crystal & space group & system & method & surface energy [J/m2] \\
\hline
Dy4Cu6S9 & P-3m1 & (10-11) surface & DFT-r2SCAN & 0.50 \\
ZrIrPt2 & P4/mmm & (221) surface & DFT-r2SCAN & 2.47 \\
Heusler MgPd2Sb & - & (110) facet & DFT-r2SCAN & 0.78 \\
Ag3Cd2ScSn12Te18 & P2/m & (101) facet & DFT-r2SCAN & 0.24 \\
Mn13Si2I24 & P-3 & (10-10) facet & r²SCAN+U+rVV10 & 0.26 \\
tin disulfide & Imma & (121) facet & r²SCAN+rVV10 & 0.27 \\
PtGe3O8 & P-421m & (110) facet & DFT-PBEsol & 1.16 \\
Ca4La4IrPd31Al8 & Pmmm & (001) surface & DFT-r2SCAN & 1.21 \\
TlScS2 & R-3m & (0001) facet & DFT-r2SCAN & 0.17 \\
lithium niobate-type magnesium titanate & - & (11-23) facet & DFT-r2SCAN & 1.74 \\
In2SeS & P3m1 & (0001) facet & r²SCAN+rVV10 & 0.08 \\
Heusler Co2HfGa & - & (210) facet & DFT-r2SCAN & 2.53 \\
LaLuSe3 & Cmcm & (023) surface & r²SCAN+rVV10 & 0.82 \\
Li2Pd2Be & R-3m & (0001) facet & DFT-r2SCAN & 0.72 \\
LiPt2Al & I4/mmm & (112) surface & r²SCAN+rVV10 & 1.77 \\
NbSbO5 & Cc & (010) facet & DFT-r2SCAN & 1.22 \\